DFT results

crystal, symmetry, case, functional, result
monoclinic ordered PbS0.8Se0.2(100) surface, C2/m, 18.5 Å thick film, HSE06@PBE, ionization energy 5.0 eV
beta-SrSi2, I4_1/amd, "Ca incorporated on the Sr sublattice (CaSr), 1 out of 10", r²SCAN, density of states within about 0.4 eV of the Fermi energy 0.281 states/eV per atom
monoclinic Ti3TaNbRu5, Pm, -, PBEsol, density of states within about 0.4 eV of the Fermi energy 0.826 states/eV per atom; ΔE_mix vs. P2/m Ti3Nb2Ru5 and P2/m Ti3Ta2Ru5 0.065 meV per atom
trigonal CsBiRe2O8, P-3m1, -, PET-MAD-S 1.6 (machine-learned potential), bulk modulus K 18 GPa